Calculated properties

Within MACE-MPA-0 (machine-learned potential), CePtIn (space group P-62m) is found to have a formation energy from the elements of -0.93 eV per atom.